Calculated properties

| compound | symmetry | theory | remark | E_form [eV per atom] |
|---|---|---|---|---|
| cubic ordered BaZr0.5Ti0.5O3 | Fm-3m, #225 | PBEsol | doubtful: it includes the strain energy of another functional's geometry | -3.3 |